Relaxed structures from a DFT study of the ligand transfer F* + Ga(NMe2)3 → NMe2* + GaF(NMe2)2, which hands NMe2 to a top Zn atom (originally bonded to 4 F and 1 O) on fluorinated wurtzite ZnO(10-10), with 11.9 F per nm²

They can include metastable forms and reference structures, such as a clean host or a free molecule. Learned potentials proposed many of the starting structures, and made any amorphous part.

A slab (C6F32GaH18N3O48Zn64, net moment 0.4 μB), relaxed in r2SCAN+rVV10 with the first 72 atoms held:
172
Lattice="12.232 0 0 -5.4269 10.9622 0 0 0 30" pbc="T T F"
F 7.604 2.604 6
F 3.189 5.344 6
F -1.225 8.085 6
F 6.592 10.825 6
F 5.708 0.108 6.566
F 1.293 2.848 6.566
F 9.11 5.589 6.566
F 4.696 8.329 6.566
Zn 0.763 1.065 7.164
Zn 8.58 3.806 7.164
Zn 4.166 6.546 7.164
Zn -0.249 9.287 7.164
Zn 6.806 1.475 7.353
Zn 2.391 4.216 7.353
Zn -2.023 6.957 7.353
Zn 5.794 9.697 7.353
O 2.419 0.333 7.753
O 10.237 3.073 7.753
O 5.822 5.814 7.753
O 1.407 8.554 7.753
F 8.484 0.379 7.923
F 4.069 3.119 7.923
F -0.345 5.86 7.923
F 7.472 8.6 7.923
O 11.643 0.29 8.563
Zn 10.093 1.431 8.645
O 7.228 3.031 8.563
Zn 5.678 4.171 8.645
O 2.813 5.771 8.563
Zn 1.264 6.912 8.645
O -1.601 8.512 8.563
Zn -3.151 9.652 8.645
Zn 3.641 1.34 8.679
Zn -0.774 4.081 8.679
Zn 7.043 6.822 8.679
Zn 2.629 9.562 8.679
F 5.519 0.695 8.988
F 1.105 3.436 8.988
F 8.922 6.176 8.988
F 4.507 8.917 8.988
Zn 12.2 0.006 10.413
Zn 7.785 2.747 10.413
Zn 3.371 5.487 10.413
Zn -1.044 8.228 10.413
O 9.46 1.704 10.505
O 5.045 4.444 10.505
O 0.63 7.185 10.505
O -3.784 9.925 10.505
O 3.331 1.725 10.573
O -1.083 4.466 10.573
O 6.734 7.206 10.573
O 2.319 9.947 10.573
Zn 6.114 0.017 10.766
Zn 1.699 2.757 10.766
Zn -2.716 5.498 10.766
Zn 5.102 8.238 10.766
Zn 9.171 0.023 11.44
Zn 10.832 2.724 11.447
Zn 4.756 2.763 11.44
Zn 0.342 5.504 11.44
Zn 6.417 5.465 11.447
Zn -4.073 8.244 11.44
Zn 2.002 8.205 11.447
Zn -2.412 10.946 11.447
O 0.27 1.677 11.48
O 6.446 1.766 11.519
O 8.087 4.417 11.48
O 2.031 4.507 11.519
O -2.384 7.247 11.519
O 3.673 7.158 11.48
O -0.742 9.898 11.48
O 5.433 9.988 11.519
O 8.639 0.348 13.335
Zn 0.816 1.313 13.329
O 10.266 2.998 13.297
O 4.267 3.154 13.312
O -0.177 5.847 13.338
O 5.893 5.804 13.349
Zn 4.208 6.838 13.347
O 1.444 8.462 13.346
O 7.672 8.618 13.323
Zn -0.216 9.533 13.344
O 2.499 0.284 13.352
Zn 6.994 1.426 13.365
Zn 8.624 4.087 13.351
Zn 2.598 4.187 13.363
Zn -1.848 6.892 13.379
Zn 5.992 9.64 13.372
Zn 3.922 1.396 14.016
Zn -0.495 4.06 13.975
Zn 2.871 9.559 14.049
Zn 7.336 6.866 14.068
O 5.554 0.345 14.189
O 1.175 3.08 14.165
O 4.551 8.588 14.231
O 11.696 0.343 14.346
O 7.259 3.088 14.334
O 8.965 5.825 14.254
Zn 10.004 1.351 14.379
Zn 5.592 4.14 14.418
O 2.857 5.844 14.35
O -1.539 8.537 14.384
Zn -3.22 9.585 14.439
Zn 1.145 6.817 14.466
F -1.322 4.277 15.735
F 3.375 2.057 15.832
F 6.741 7.553 15.862
F 2.05 9.84 15.87
Zn 1.49 2.756 16.048
Zn 5.775 0 16.071
Zn 9.314 5.419 16.147
Zn 4.886 8.277 16.127
Zn 0.133 0.158 16.197
O 9.444 1.664 16.224
Zn 7.888 2.808 16.174
Zn 3.524 5.641 16.191
O 5.046 4.459 16.277
Zn -0.921 8.246 16.251
O -3.787 9.917 16.287
O 0.619 7.062 16.381
F 6.264 1.746 16.866
F 1.973 4.486 16.885
F -2.559 7.216 16.908
O 0.251 1.831 17.048
F 5.396 10.007 16.969
O 8.075 4.428 17.103
O 3.6 7.316 17.054
O -0.786 9.929 17.081
Zn 10.837 2.751 17.401
Zn 4.61 2.868 17.436
Zn 2.017 8.333 17.372
Zn 8.011 8.341 17.458
Zn 9.305 0.333 17.618
Zn 6.423 5.178 17.647
Zn -2.435 10.674 17.656
Zn 0.509 5.705 17.785
F -1.064 4.565 18.102
F 3.513 1.505 18.275
F 6.932 6.962 18.294
F 2.811 9.953 18.306
F 10.041 1.635 18.821
F 5.42 3.974 18.825
F -3.403 9.454 18.844
F 0.864 8.162 18.944
H 3.015 4.563 19.234
H 3.094 6.333 19.161
N 1.177 5.535 19.663
C 2.658 5.487 19.695
H 0.97 3.422 19.8
H -1.9 5.792 19.762
H -2.875 7.271 19.863
C 0.676 4.322 20.35
H 3.075 8.726 20.32
H -0.407 4.339 20.431
C -2.252 6.571 20.437
Ga 0.602 7.184 20.558
H 3.023 5.501 20.727
N -1.159 7.258 21.085
H -2.91 6.101 21.184
H -2.171 9.1 21.287
H 1.111 4.262 21.354
C 3.059 8.49 21.384
H 3.91 7.827 21.609
N 1.799 7.903 21.765
C -1.61 8.372 21.891
H 3.231 9.427 21.931
H -0.766 8.888 22.35
H -2.284 8.024 22.687
C 1.681 7.655 23.179
H 0.704 7.231 23.419
H 2.45 6.953 23.539
H 1.805 8.583 23.756

A slab (C6F32GaH18N3O48Zn64), relaxed in r2SCAN+rVV10 with the first 72 atoms held:
172
Lattice="12.232 0 0 -5.4269 10.9622 0 0 0 30" pbc="T T F"
F 7.604 2.604 6
F 3.189 5.344 6
F -1.225 8.085 6
F 6.592 10.825 6
F 5.708 0.108 6.566
F 1.293 2.848 6.566
F 9.11 5.589 6.566
F 4.696 8.329 6.566
Zn 0.763 1.065 7.164
Zn 8.58 3.806 7.164
Zn 4.166 6.546 7.164
Zn -0.249 9.287 7.164
Zn 6.806 1.475 7.353
Zn 2.391 4.216 7.353
Zn -2.023 6.957 7.353
Zn 5.794 9.697 7.353
O 2.419 0.333 7.753
O 10.237 3.073 7.753
O 5.822 5.814 7.753
O 1.407 8.554 7.753
F 8.484 0.379 7.923
F 4.069 3.119 7.923
F -0.345 5.86 7.923
F 7.472 8.6 7.923
O 11.643 0.29 8.563
Zn 10.093 1.431 8.645
O 7.228 3.031 8.563
Zn 5.678 4.171 8.645
O 2.813 5.771 8.563
Zn 1.264 6.912 8.645
O -1.601 8.512 8.563
Zn -3.151 9.652 8.645
Zn 3.641 1.34 8.679
Zn -0.774 4.081 8.679
Zn 7.043 6.822 8.679
Zn 2.629 9.562 8.679
F 5.519 0.695 8.988
F 1.105 3.436 8.988
F 8.922 6.176 8.988
F 4.507 8.917 8.988
Zn 12.2 0.006 10.413
Zn 7.785 2.747 10.413
Zn 3.371 5.487 10.413
Zn -1.044 8.228 10.413
O 9.46 1.704 10.505
O 5.045 4.444 10.505
O 0.63 7.185 10.505
O -3.784 9.925 10.505
O 3.331 1.725 10.573
O -1.083 4.466 10.573
O 6.734 7.206 10.573
O 2.319 9.947 10.573
Zn 6.114 0.017 10.766
Zn 1.699 2.757 10.766
Zn -2.716 5.498 10.766
Zn 5.102 8.238 10.766
Zn 9.171 0.023 11.44
Zn 10.832 2.724 11.447
Zn 4.756 2.763 11.44
Zn 0.342 5.504 11.44
Zn 6.417 5.465 11.447
Zn -4.073 8.244 11.44
Zn 2.002 8.205 11.447
Zn -2.412 10.946 11.447
O 0.27 1.677 11.48
O 6.446 1.766 11.519
O 8.087 4.417 11.48
O 2.031 4.507 11.519
O -2.384 7.247 11.519
O 3.673 7.158 11.48
O -0.742 9.898 11.48
O 5.433 9.988 11.519
O 2.483 0.321 13.342
O 8.631 0.351 13.293
Zn 0.797 1.345 13.349
O 4.246 3.131 13.319
Zn 8.611 4.056 13.346
O -0.176 5.845 13.312
O 5.899 5.771 13.347
Zn 4.221 6.806 13.333
O 1.459 8.529 13.299
O 7.643 8.612 13.309
Zn -0.208 9.573 13.346
Zn 6.989 1.425 13.387
O 10.299 3.016 13.361
Zn 2.56 4.138 13.383
Zn -1.835 6.898 13.369
Zn 5.976 9.652 13.381
Zn 7.344 6.849 14.038
Zn 3.92 1.385 14.08
Zn -0.531 4.119 14.1
Zn 2.89 9.584 14.072
O 5.559 0.349 14.238
O 8.981 5.808 14.218
O 4.549 8.563 14.203
O 1.117 3.083 14.27
O 2.864 5.814 14.322
Zn 1.196 6.86 14.326
O -1.589 8.581 14.301
O 11.697 0.353 14.376
Zn 9.973 1.329 14.403
O 7.27 3.084 14.359
Zn 5.594 4.104 14.43
Zn -3.263 9.613 14.402
F 6.75 7.455 15.845
F 3.314 2.056 15.871
F -1.047 4.802 15.93
F 2.121 9.833 15.882
O 9.197 1.352 16.142
Zn 1.422 2.728 16.148
Zn 9.272 5.431 16.108
O 0.645 7.265 16.136
Zn 4.869 8.141 16.074
Zn -0.959 8.337 16.142
Zn 0.443 10.934 16.131
Zn 0.059 0.101 16.232
Zn 7.96 2.757 16.229
Zn 3.506 5.572 16.176
O 5.04 4.414 16.288
O -3.806 9.895 16.254
F 1.867 4.533 16.843
F 6.26 1.742 16.899
F -2.547 7.233 16.852
F 5.396 9.854 16.895
O 8.093 4.416 17.088
O 3.631 7.214 17.072
O -0.787 9.939 17.088
O 0.433 1.644 17.282
Zn 0.306 5.792 17.309
Zn 8.009 8.335 17.443
Zn 9.163 0.052 17.486
Zn 4.634 2.843 17.485
Zn 1.995 8.127 17.486
Zn 6.425 5.17 17.623
Zn -2.461 10.671 17.618
F 3.605 1.425 18.302
F 6.996 6.927 18.286
F 2.597 9.776 18.359
F -0.5 4.516 18.478
F 0.954 7.003 18.726
Zn -0.535 2.11 18.785
F 5.522 3.939 18.839
F -3.474 9.5 18.821
F 10.283 0.763 18.878
H 2.838 3.742 18.996
H -2.536 5.881 19.497
H -1.683 7.44 19.507
H 9.498 3.606 19.728
H 1.819 2.576 19.853
H 3.118 5.987 19.864
C 2.461 3.449 19.998
C -2.098 6.644 20.145
Ga -0.039 4.706 20.421
N -0.881 2.927 20.526
H 3.337 3.122 20.571
C 9.877 3.101 20.62
N 1.775 4.538 20.637
H 9.389 2.129 20.698
H -2.913 7.093 20.727
C 2.655 5.678 20.814
N -1.098 6.075 21.03
H 2.114 6.536 21.208
H -0.023 7.888 21.336
H 9.627 3.712 21.492
H 3.469 5.424 21.506
H 11.352 1.122 21.638
H 0.659 2.016 21.663
C -0.426 2.116 21.672
C -0.523 7.083 21.897
H -1.311 7.549 22.503
H -0.718 2.593 22.614
H 0.201 6.639 22.584

A slab (C6F32GaH18N3O48Zn64), relaxed in r2SCAN+rVV10 with the first 72 atoms held:
172
Lattice="12.232 0 0 -5.4269 10.9622 0 0 0 30" pbc="T T F"
F 7.604 2.604 6
F 3.189 5.344 6
F -1.225 8.085 6
F 6.592 10.825 6
F 5.708 0.108 6.566
F 1.293 2.848 6.566
F 9.11 5.589 6.566
F 4.696 8.329 6.566
Zn 0.763 1.065 7.164
Zn 8.58 3.806 7.164
Zn 4.166 6.546 7.164
Zn -0.249 9.287 7.164
Zn 6.806 1.475 7.353
Zn 2.391 4.216 7.353
Zn -2.023 6.957 7.353
Zn 5.794 9.697 7.353
O 2.419 0.333 7.753
O 10.237 3.073 7.753
O 5.822 5.814 7.753
O 1.407 8.554 7.753
F 8.484 0.379 7.923
F 4.069 3.119 7.923
F -0.345 5.86 7.923
F 7.472 8.6 7.923
O 11.643 0.29 8.563
Zn 10.093 1.431 8.645
O 7.228 3.031 8.563
Zn 5.678 4.171 8.645
O 2.813 5.771 8.563
Zn 1.264 6.912 8.645
O -1.601 8.512 8.563
Zn -3.151 9.652 8.645
Zn 3.641 1.34 8.679
Zn -0.774 4.081 8.679
Zn 7.043 6.822 8.679
Zn 2.629 9.562 8.679
F 5.519 0.695 8.988
F 1.105 3.436 8.988
F 8.922 6.176 8.988
F 4.507 8.917 8.988
Zn 12.2 0.006 10.413
Zn 7.785 2.747 10.413
Zn 3.371 5.487 10.413
Zn -1.044 8.228 10.413
O 9.46 1.704 10.505
O 5.045 4.444 10.505
O 0.63 7.185 10.505
O -3.784 9.925 10.505
O 3.331 1.725 10.573
O -1.083 4.466 10.573
O 6.734 7.206 10.573
O 2.319 9.947 10.573
Zn 6.114 0.017 10.766
Zn 1.699 2.757 10.766
Zn -2.716 5.498 10.766
Zn 5.102 8.238 10.766
Zn 9.171 0.023 11.44
Zn 10.832 2.724 11.447
Zn 4.756 2.763 11.44
Zn 0.342 5.504 11.44
Zn 6.417 5.465 11.447
Zn -4.073 8.244 11.44
Zn 2.002 8.205 11.447
Zn -2.412 10.946 11.447
O 0.27 1.677 11.48
O 6.446 1.766 11.519
O 8.087 4.417 11.48
O 2.031 4.507 11.519
O -2.384 7.247 11.519
O 3.673 7.158 11.48
O -0.742 9.898 11.48
O 5.433 9.988 11.519
O 2.491 0.294 13.35
O 8.686 0.399 13.317
O 10.301 3.015 13.345
O 4.255 3.14 13.3
Zn 8.624 4.05 13.338
O 5.879 5.78 13.336
O -0.177 5.858 13.317
Zn 4.189 6.797 13.337
O 1.457 8.499 13.344
O 7.669 8.625 13.33
Zn -0.218 9.543 13.343
Zn 0.803 1.332 13.353
Zn 7.002 1.408 13.369
Zn 2.572 4.152 13.375
Zn -1.844 6.893 13.371
Zn 5.982 9.646 13.377
Zn 3.932 1.382 14.03
Zn 7.306 6.868 14.026
Zn 2.884 9.609 14.021
Zn -0.51 4.107 14.071
O 5.562 0.335 14.205
O 1.139 3.089 14.206
O 8.938 5.825 14.185
O 4.524 8.565 14.163
O 7.258 3.076 14.327
O 2.846 5.817 14.345
O -1.569 8.555 14.342
O 11.73 0.314 14.373
Zn 5.587 4.114 14.408
Zn 1.158 6.831 14.429
Zn 10.047 1.347 14.451
Zn -3.232 9.613 14.452
F 3.341 2.101 15.784
F 6.629 7.502 15.83
F 2.301 10.203 15.828
F -1.164 4.681 15.862
Zn 1.455 2.719 16.103
Zn 9.228 5.433 16.061
Zn 4.713 8.215 16.053
Zn 0.436 10.905 16.092
Zn 7.924 2.757 16.158
Zn 3.465 5.556 16.206
Zn -0.942 8.247 16.183
Zn 0.11 0.05 16.274
O 9.479 1.659 16.286
O 5.032 4.427 16.255
O 0.589 7.078 16.285
O -3.724 9.87 16.357
F 5.206 9.985 16.739
F -2.618 7.232 16.839
F 6.282 1.726 16.856
F 1.894 4.485 16.911
O 0.222 1.741 17.037
O 8.07 4.4 17.046
O 3.59 7.21 17.091
O -0.724 9.881 17.086
Zn 7.838 8.284 17.305
Zn 4.614 2.848 17.405
Zn 9.077 0.136 17.497
Zn 0.165 5.589 17.541
Zn 6.401 5.102 17.617
Zn 1.936 7.979 17.645
Zn 10.848 2.564 17.705
Zn -2.367 10.581 17.784
F 3.508 1.52 18.191
F 7.088 6.793 18.277
F 2.523 9.749 18.278
N -0.795 4.253 18.633
H 9.567 5.274 18.734
F 7.036 9.516 18.652
F 9.915 1.232 18.842
F 5.439 3.913 18.812
F 0.918 6.905 18.877
H 1.013 3.239 19.135
H -2.897 7.853 19.248
C -1.882 4.906 19.398
H -1.198 8.348 19.399
C 0.209 3.782 19.629
N -2.609 9.924 19.675
C -2.208 8.506 19.792
H -1.487 5.739 19.992
H 9.889 4.19 20.087
H 0.626 4.633 20.179
H -0.676 10.655 20.175
F 0.741 0.944 20.318
H -0.254 3.093 20.34
Ga -4.442 10.163 20.259
H 3.413 0.811 20.515
C -1.707 10.73 20.535
H 7.304 7.344 20.716
H -2.223 8.188 20.841
H 5.704 7.686 21.375
C 6.783 7.815 21.55
H -1.74 10.358 21.565
N 7.15 9.208 21.68
H 7.033 7.264 22.467
H 5.365 9.839 22.638
C 6.459 9.886 22.754
H 6.746 10.937 22.794
H 6.704 9.424 23.719

A slab (C6F32GaH18N3O48Zn64), relaxed in r2SCAN+rVV10 with the first 72 atoms held:
172
Lattice="12.232 0 0 -5.4269 10.9622 0 0 0 30" pbc="T T F"
F 7.604 2.604 6
F 3.189 5.344 6
F -1.225 8.085 6
F 6.592 10.825 6
F 5.708 0.108 6.566
F 1.293 2.848 6.566
F 9.11 5.589 6.566
F 4.696 8.329 6.566
Zn 0.763 1.065 7.164
Zn 8.58 3.806 7.164
Zn 4.166 6.546 7.164
Zn -0.249 9.287 7.164
Zn 6.806 1.475 7.353
Zn 2.391 4.216 7.353
Zn -2.023 6.957 7.353
Zn 5.794 9.697 7.353
O 2.419 0.333 7.753
O 10.237 3.073 7.753
O 5.822 5.814 7.753
O 1.407 8.554 7.753
F 8.484 0.379 7.923
F 4.069 3.119 7.923
F -0.345 5.86 7.923
F 7.472 8.6 7.923
O 11.643 0.29 8.563
Zn 10.093 1.431 8.645
O 7.228 3.031 8.563
Zn 5.678 4.171 8.645
O 2.813 5.771 8.563
Zn 1.264 6.912 8.645
O -1.601 8.512 8.563
Zn -3.151 9.652 8.645
Zn 3.641 1.34 8.679
Zn -0.774 4.081 8.679
Zn 7.043 6.822 8.679
Zn 2.629 9.562 8.679
F 5.519 0.695 8.988
F 1.105 3.436 8.988
F 8.922 6.176 8.988
F 4.507 8.917 8.988
Zn 12.2 0.006 10.413
Zn 7.785 2.747 10.413
Zn 3.371 5.487 10.413
Zn -1.044 8.228 10.413
O 9.46 1.704 10.505
O 5.045 4.444 10.505
O 0.63 7.185 10.505
O -3.784 9.925 10.505
O 3.331 1.725 10.573
O -1.083 4.466 10.573
O 6.734 7.206 10.573
O 2.319 9.947 10.573
Zn 6.114 0.017 10.766
Zn 1.699 2.757 10.766
Zn -2.716 5.498 10.766
Zn 5.102 8.238 10.766
Zn 9.171 0.023 11.44
Zn 10.832 2.724 11.447
Zn 4.756 2.763 11.44
Zn 0.342 5.504 11.44
Zn 6.417 5.465 11.447
Zn -4.073 8.244 11.44
Zn 2.002 8.205 11.447
Zn -2.412 10.946 11.447
O 0.27 1.677 11.48
O 6.446 1.766 11.519
O 8.087 4.417 11.48
O 2.031 4.507 11.519
O -2.384 7.247 11.519
O 3.673 7.158 11.48
O -0.742 9.898 11.48
O 5.433 9.988 11.519
O 2.491 0.294 13.35
O 8.685 0.399 13.316
O 10.301 3.016 13.344
O 4.254 3.14 13.3
Zn 8.624 4.051 13.338
O 5.879 5.78 13.336
O -0.177 5.858 13.317
Zn 4.189 6.797 13.336
O 1.457 8.499 13.344
O 7.669 8.625 13.331
Zn -0.218 9.544 13.343
Zn 0.803 1.332 13.353
Zn 7.001 1.408 13.37
Zn 2.571 4.152 13.376
Zn -1.844 6.893 13.37
Zn 5.981 9.646 13.377
Zn 3.932 1.382 14.031
Zn 7.306 6.868 14.026
Zn 2.884 9.609 14.021
Zn -0.51 4.108 14.071
O 5.561 0.335 14.206
O 1.139 3.089 14.208
O 8.938 5.825 14.186
O 4.523 8.564 14.162
O 7.258 3.076 14.327
O 2.846 5.817 14.345
O -1.568 8.555 14.342
O 11.729 0.315 14.373
Zn 10.045 1.348 14.45
Zn 5.587 4.114 14.408
Zn 1.158 6.832 14.428
Zn -3.231 9.613 14.452
F 3.342 2.1 15.785
F 6.628 7.503 15.829
F 2.301 10.206 15.827
F -1.163 4.684 15.861
Zn 1.455 2.716 16.104
Zn 9.228 5.433 16.062
Zn 4.713 8.214 16.052
Zn 0.435 10.906 16.094
Zn 7.924 2.758 16.159
Zn 3.465 5.557 16.206
Zn -0.942 8.247 16.184
Zn 0.108 0.048 16.272
O 9.48 1.661 16.285
O 5.032 4.427 16.256
O 0.589 7.079 16.285
O -3.724 9.87 16.355
F 5.201 9.987 16.734
F -2.618 7.234 16.839
F 6.282 1.727 16.857
F 1.896 4.483 16.91
O 0.225 1.737 17.042
O 8.071 4.402 17.048
O 3.589 7.21 17.092
O -0.725 9.88 17.087
Zn 7.837 8.285 17.304
Zn 4.614 2.849 17.406
Zn 9.073 0.137 17.494
Zn 0.169 5.587 17.538
Zn 6.401 5.104 17.619
Zn 1.935 7.979 17.645
Zn 10.85 2.561 17.706
Zn -2.368 10.58 17.785
F 3.512 1.519 18.193
F 7.088 6.796 18.277
F 2.516 9.752 18.277
N -0.791 4.251 18.631
F 7.027 9.523 18.643
H 9.574 5.275 18.732
F 9.91 1.231 18.84
F 5.436 3.918 18.814
F 0.921 6.901 18.876
H 1.012 3.226 19.133
H -2.906 7.853 19.242
C -1.875 4.909 19.395
H -1.208 8.345 19.413
C 0.214 3.78 19.627
N -2.62 9.923 19.676
C -2.223 8.505 19.795
H -1.475 5.743 19.984
H 9.896 4.197 20.089
H 0.64 4.631 20.168
H -0.687 10.652 20.182
F 0.742 0.95 20.316
H -0.252 3.1 20.345
Ga -4.455 10.167 20.253
H 3.401 0.808 20.52
C -1.719 10.728 20.539
H 7.302 7.343 20.743
H -2.251 8.185 20.843
H 5.678 7.706 21.327
C 6.749 7.831 21.547
H -1.756 10.354 21.568
N 7.125 9.222 21.675
H 6.955 7.29 22.481
H 5.311 9.868 22.571
C 6.401 9.914 22.719
H 12.116 0.003 22.754
H 6.616 9.465 23.697

A slab (C2F31H6NO48Zn64), relaxed in r2SCAN+rVV10 with the first 72 atoms held:
152
Lattice="12.232 0 0 -5.4269 10.9622 0 0 0 30" pbc="T T F"
F 7.604 2.604 6
F 3.189 5.344 6
F -1.225 8.085 6
F 6.592 10.825 6
F 5.708 0.108 6.566
F 1.293 2.848 6.566
F 9.11 5.589 6.566
F 4.696 8.329 6.566
Zn 0.763 1.065 7.164
Zn 8.58 3.806 7.164
Zn 4.166 6.546 7.164
Zn -0.249 9.287 7.164
Zn 6.806 1.475 7.353
Zn 2.391 4.216 7.353
Zn -2.023 6.957 7.353
Zn 5.794 9.697 7.353
O 2.419 0.333 7.753
O 10.237 3.073 7.753
O 5.822 5.814 7.753
O 1.407 8.554 7.753
F 8.484 0.379 7.923
F 4.069 3.119 7.923
F -0.345 5.86 7.923
F 7.472 8.6 7.923
O 11.643 0.29 8.563
Zn 10.093 1.431 8.645
O 7.228 3.031 8.563
Zn 5.678 4.171 8.645
O 2.813 5.771 8.563
Zn 1.264 6.912 8.645
O -1.601 8.512 8.563
Zn -3.151 9.652 8.645
Zn 3.641 1.34 8.679
Zn -0.774 4.081 8.679
Zn 7.043 6.822 8.679
Zn 2.629 9.562 8.679
F 5.519 0.695 8.988
F 1.105 3.436 8.988
F 8.922 6.176 8.988
F 4.507 8.917 8.988
Zn 12.2 0.006 10.413
Zn 7.785 2.747 10.413
Zn 3.371 5.487 10.413
Zn -1.044 8.228 10.413
O 9.46 1.704 10.505
O 5.045 4.444 10.505
O 0.63 7.185 10.505
O -3.784 9.925 10.505
O 3.331 1.725 10.573
O -1.083 4.466 10.573
O 6.734 7.206 10.573
O 2.319 9.947 10.573
Zn 6.114 0.017 10.766
Zn 1.699 2.757 10.766
Zn -2.716 5.498 10.766
Zn 5.102 8.238 10.766
Zn 9.171 0.023 11.44
Zn 10.832 2.724 11.447
Zn 4.756 2.763 11.44
Zn 0.342 5.504 11.44
Zn 6.417 5.465 11.447
Zn -4.073 8.244 11.44
Zn 2.002 8.205 11.447
Zn -2.412 10.946 11.447
O 0.27 1.677 11.48
O 6.446 1.766 11.519
O 8.087 4.417 11.48
O 2.031 4.507 11.519
O -2.384 7.247 11.519
O 3.673 7.158 11.48
O -0.742 9.898 11.48
O 5.433 9.988 11.519
O 2.486 0.294 13.343
O 8.67 0.388 13.31
Zn 0.8 1.329 13.348
O 10.297 3.029 13.336
O 4.252 3.13 13.307
Zn 8.616 4.058 13.341
O 5.88 5.777 13.339
O -0.169 5.859 13.32
Zn 4.196 6.81 13.347
O 1.469 8.503 13.35
O 7.659 8.618 13.309
Zn -0.211 9.545 13.348
Zn 6.993 1.408 13.375
Zn 2.575 4.153 13.373
Zn -1.836 6.895 13.371
Zn 5.98 9.639 13.373
Zn 3.923 1.376 14.045
Zn 7.309 6.867 14.037
Zn 2.902 9.597 14.048
Zn -0.51 4.11 14.073
O 5.558 0.337 14.209
O 1.14 3.086 14.203
O 8.946 5.827 14.18
O 4.545 8.564 14.203
O 11.68 0.336 14.334
O 7.265 3.073 14.338
O 2.846 5.818 14.334
O -1.557 8.551 14.347
Zn 10.003 1.371 14.432
Zn 5.588 4.108 14.418
Zn 1.162 6.836 14.44
Zn -3.236 9.589 14.425
F 3.337 2.044 15.83
F 6.731 7.52 15.833
F 2.319 10.257 15.829
F -1.179 4.655 15.864
Zn 1.452 2.718 16.095
Zn 9.223 5.446 16.061
Zn 4.849 8.201 16.096
Zn 0.448 10.919 16.103
Zn 0.089 0.078 16.192
Zn 7.906 2.794 16.194
Zn 3.479 5.551 16.188
Zn -0.913 8.254 16.202
O 9.466 1.678 16.281
O 5.024 4.4 16.261
O 0.611 7.078 16.303
O -3.797 9.88 16.272
F 6.28 1.738 16.879
F 1.917 4.467 16.903
F -2.553 7.207 16.859
F 5.3 9.956 16.888
O 0.228 1.733 17.04
O 8.023 4.462 17.047
O 3.647 7.203 17.057
O -0.759 9.916 17.06
Zn 9.095 0.136 17.497
Zn 4.606 2.832 17.454
Zn 8.019 8.313 17.459
Zn 6.361 5.183 17.634
Zn 0.201 5.576 17.559
Zn -2.423 10.64 17.641
Zn 10.834 2.582 17.652
Zn 2.005 7.943 17.666
F 3.508 1.464 18.26
F 6.939 6.942 18.27
F 2.562 9.728 18.26
N -0.775 4.227 18.624
H 9.608 5.282 18.726
F 9.933 1.251 18.823
F 5.412 3.958 18.812
F -3.351 9.398 18.816
F 1.065 6.796 18.879
H 1.009 3.164 19.106
C -1.849 4.905 19.392
C 0.204 3.697 19.614
H -1.443 5.737 19.978
H 9.91 4.199 20.084
H 0.632 4.512 20.205
H -0.29 2.998 20.296
